DFT results

We ran r²SCAN on N incorporated on the O sublattice in low quartz (silicon dioxide) (C1-symmetric defect with net charge +1) and found that its interatomic distance d_N–Si from the defect N, averaged over 2 adjacent Si atoms is 1.789 Å and its net integrated spin magnetization is 2 Bohr magnetons.